Simulation summary

A complex of a Ga-on-As antisite defect and a H interstitial in zinc-blende GaAs (F$\bar{4}$3m) (charge 0, spin 1/2, about Cs symmetry, nucleus: As with 4 Ga at 2.43 to 2.46 Å, 3.87 Å from the atom with the most spin) was studied in r2SCAN on HSE06 geometries, where its quadrupole coupling eQVzz/h of ⁷⁵As equals 16.0 MHz and its net spin on the atom (in its Voronoi cell) equals 0.060 electrons.

Within DD-PBE0 on HSE06 geometries, a complex of an As-for-Ge substitution and an As-for-Ge substitution in rutile GeO$_{2}$ (charge +1, spin 1/2, about C2v symmetry, nucleus: As with 6 O at 1.88 to 2.01 Å, part of the defect and with the most spin) (remark: this charge is never the stable one) is found to have a quadrupole coupling eQVzz/h of ⁷⁵As of -31.2 MHz and a net spin on the atom (in its Voronoi cell) of 0.287 electrons.